DFT results

crystal & symmetry & case & functional & remark & result \\
\hline
Bi4Te3Se3 & R3m & temperature: 600, bands: hse06, doping: 20 & Boltzmann transport at a constant relaxation time (r2SCAN's bands fitted to HSE06's, with spin-orbit coupling) & - & Seebeck coefficient at 600 K and a hole concentration of 10²⁰ cm⁻³ in the constant relaxation time approximation 178 μV K⁻¹; conductivity effective mass at a hole concentration of 10²⁰ cm⁻³ and 600 K 0.82 mₑ; Fermi surface complexity factor at 600 K for a hole concentration of 10²⁰ cm⁻³ 1.2; power factor S²σ at optimal hole doping at 600 K for a relaxation time of 10 fs 12.3 μW/(cm K²); maximum p-type power factor along the best axis at 600 K (τ = 10 fs) 15.3 μW/(cm K²); p-type power factor anisotropy at 600 K (best-axis peak over worst-axis value at the same doping) 2.4 \\
AuTl2Bi & Cmcm & - & r2SCAN+rVV10 & - & cell volume per atom 29 Å³/atom \\
CaCr3(P2O7)2 & P21/c & - & r2SCAN+U & - & incompressibility 82 GPa \\
Mn3Al5 & I4/mmm & double counting: fixed, kelvin: 600, wavelength: 300 & r2SCAN+DMFT at 600 K with a fixed double counting, paramagnetic, from the conductivity under 0.5 eV & - & plasma energy from the DMFT conductivity integrated up to 0.5 eV 3.49 eV \\
Rb4RuO5 (1 1 -1) surface & C2 & - & r2SCAN & - & surface energy 0.3 J m⁻² \\
Y3U2Ru4 & C2/m & - & r2SCAN & - & E_form -0.4 eV atom⁻¹ \\
Ti3C2 (01-18) surface & R-3m & - & r2SCAN & - & E_vac − E_F 3.6 eV \\
AuSb (2 1 0) surface & Fm-3m & - & r2SCAN+rVV10 & - & E_vac − E_F 4.7 eV \\
NbIBr3 (1 2 1) surface & Immm & - & r2SCAN+rVV10 & - & surface energy 0.2 J m⁻² \\
AgIn2AsS2 & I-4m2 & - & HSE06 & - & computed smallest valence-to-conduction band separation at the same k-point 0.78 eV \\
CdZn3S4 & I-42m & - & r2SCAN+rVV10 & - & cell volume per atom 21 Å³/atom \\
Gd5Y3O12 & I212121 & temperature: 300, grain: 20, mass of: Y, mass: 157.2 & Boltzmann equation in r2SCAN, with Y's mass set to 157.2 & without scattering by spins & orientation-averaged phonon thermal conductivity at 300 K from the Boltzmann transport equation using r²SCAN and a modified mass for one element 10.91 W m-1 K-1; maximum directional κ_L at 300 K from the r2SCAN phonon Boltzmann transport equation with one element's mass modified 11.02 W m-1 K-1; lowest directional κ_L at 300 K (r2SCAN, phonon BTE, mass of one element altered) 10.80 W m-1 K-1; lattice thermal conductivity anisotropy κ_max/κ_min at 300 K with one element's mass changed (BTE, r2SCAN) 1.02; mean phonon thermal conductivity of the isotopically pure crystal at 300 K from the Boltzmann transport equation in r2SCAN, with the mass of one element altered 10.96 W m-1 K-1; κ_L along a at 300 K (BTE, r2SCAN, one element's mass modified) 11.02 W m-1 K-1 \\
Ti6TlBi (2 0 1) surface & Pm-3 & - & r2SCAN & - & E_vac − E_F 4.0 eV \\
Ag2CuCoO4 & P2/m & - & r2SCAN & - & cell volume per atom 11 Å³/atom \\
Pd5CdAs & P4/mmm & - & r2SCAN & - & ρ_ph(300 K) along the best-conducting direction (r2SCAN, SOC-corrected where applicable) 7.79 micro-ohm cm \\
Hf3ZrO (2 -1 1) surface & P-1 & - & r2SCAN & - & surface energy 2.1 J m⁻² \\
Cd5TeS4 & I-4 & temperature: 300 & r2SCAN & - & κ_L along c at 300 K (r2SCAN-BTE) 5.06 W m-1 K-1 \\
Fe15O16 & P1 & - & r2SCAN+U & - & G 54 GPa; elastic modulus 144 GPa \\
Fe2Ni & Cmcm & (131) surface & r2SCAN & - & E_vac − E_F 4.8 eV \\
ErZrMn4Si4 & P4/mmm & - & r2SCAN & - & G 93 GPa; elastic modulus 230 GPa \\
Ac3N2 & R-3m & - & r2SCAN & - & E_form -1.0 eV atom⁻¹ \\
Th3Bi2As & P-3m1 & - & r2SCAN+rVV10 & - & G 34 GPa; elastic modulus 90 GPa \\
Ag4Mn3O8 & R32 & (11-20) surface & r2SCAN+U & may be polar & surface energy 1.1 J m⁻² \\
InGeCl3 & R3c & - & HSE06 & - & computed band gap 4.3 eV \\
ZnAl4As4Se & R3m & (0001) surface & r2SCAN & - & surface energy 0.9 J m⁻² \\
Zr3SnO8 & I-42m & - & r2SCAN & - & integrated intensity of the strongest infrared band 3505 km/mol per formula unit; total IR intensity per unit volume 98.62 km/mol per Å³; ratio of strongest-line to total infrared intensity (I_max/I_tot) 26 %; maximum phonon frequency ω_max at the Gamma point (no NAC) 717 cm^-1 \\
LiCu2Se2 & P-3m1 & - & r2SCAN & - & volumetric mass density 5.55 g/cm^3; energy relative to competing phases 11 meV/atom; cohesive energy per atom 3.44 eV atom⁻¹; electronic density of states at the Fermi level N(E_F) 0.65 per eV per atom \\
C15 NaPt2 & Fd-3m & - & r2SCAN & - & √⟨v_F²⟩ 7.74 10⁵ m/s; plasma frequency for light polarized along a 5.59 eV; ω_p (E ∥ b) 5.59 eV; plasma frequency for light polarized along c 5.59 eV \\
cubic sodium selenoantimonate & I-43m & - & AMSET without the carriers' screening of phonons (r2SCAN's bands fitted to HSE06's, with spin-orbit coupling) & - & Fröhlich scattering fraction for electrons in the impurity-free crystal at 600 K 87 %; best-to-worst-axis S²σ ratio at 600 K from AMSET, at the electron concentration that maximizes the best-axis S²σ 1.0; n-type PF_max at 600 K (AMSET, best axis) 1.4 μW/(cm K²); σ (AMSET, n_e = 10¹⁹ cm⁻³, T = 600 K) 9 S/cm; AMSET carrier mobility at an n-type doping level of 10¹⁹ cm⁻³ and T = 600 K 6 cm²/(V s) \\
Fe7Ti5O18 & P1 & - & HSE06, on the structure from r2SCAN+U+rVV10 & - & ε_∞ 5.79 \\
YB & R-3m & - & r2SCAN+rVV10 & - & cell volume per atom 17 Å³/atom \\
ScNi2Si2 & I4/mmm & - & r2SCAN & - & cell volume per atom 14 Å³/atom \\